First-principles data

Compound  Space group  Theory  Remark  Electron band mass [m₀]
Rb<sub>3</sub>TaCO<sub>8</sub>  Cm  mTASK  doubtful  3.69